Calculated properties

We ran DFT-HSE06 on an O vacancy with added H near the interface of amorphous HfO2 on amorphous InGaZn4O7 (1.8 Å into the amorphous InGaZn4O7 from interface 1) (remark: one site in one model; a lower structure may be missing; the passivant doesn't stay bonded at the defect; its depth differs with its charge; not checked against measurements) and found that its binding energy (positive if bound) relative to interstitial H 5.8 Å into the amorphous InGaZn₄O₇, Fermi level at the VBM of amorphous InGaZn₄O₇ is 0.28 eV, its Eb (positive if bound) vs. interstitial H 5.8 Å into amorphous InGaZn₄O₇, EF at mid-gap of amorphous InGaZn₄O₇ is 0.28 eV and its binding energy relative to interstitial H 5.8 Å into amorphous InGaZn₄O₇, bound positive, Fermi level at the amorphous InGaZn₄O₇ conduction band edge is 0.28 eV.